Calculated properties

a free-standing (001) film of 6 cation layers cut from polar orthorhombic (Pca21) Hf0.5Zr0.5O2, polar axis c, Hf and Zr in alternate planes, 1×2 cell, with 2 × (OH⁻ added on the positive face and H⁺ added on the negative face), doped with 1 Be for Hf and 1 O vacancy per 53 Å² cell, dopants in the outermost cation layer at the polarization's positive face | LDA on r2SCAN+rVV10 geometries (remark: the same calculation in r2SCAN+rVV10 missed its lab check; includes a lasting rearrangement of the host; the doped film is only metastable with the dopants in the middle; includes a rearrangement of a face with the dopants in the middle) | Be segregation energy relative to the film centre, negative when favourable -1.269 eV per Be